Calculated properties

A Ga atom (neighbours O at 1.84, 1.87 and 1.96 Å; nearest metal Ga at 3.03 Å; 1.75 Å from the defect) with the most spin in its sphere at an O vacancy (charge +1; the missing O was bonded to 2 Ga and 1 Zn; nearest metals Ga at 1.8 Å, Zn at 2.1 Å, Ga at 2.7 Å, Zn at 3.1 Å and Zn at 3.6 Å) in reduced-density amorphous InGaZnO4 (ρ = 5.24 g cm⁻³) was studied in HSE06 on r²SCAN geometries (remark: a learned potential made the glass; this form is never the stable one in HSE06), where its net s spin on the atom (in its PAW sphere) equals 0.145 electrons, its net p spin on the atom (in its PAW sphere) equals 0.124 electrons and its net d spin on the atom (in its PAW sphere) equals 0.005 electrons.